DFT results

m-Hf₀.₅Zr₀.₅O₂ (100) slab in vacuum (P21/c, 6 cation layers), clean slab, Hf planes alternating with Zr planes, in-plane lattice optimized, areas referred to the as-cut slab by one-shot HSE06 on r2SCAN+rVV10 orbitals and geometries (remark: not checked against measurements; the k-mesh can miss a band edge) => ionisation energy (mean of both faces) 8.29 eV, electron affinity (mean of both faces) 3.12 eV, theoretical band gap (counting any surface states) 5.17 eV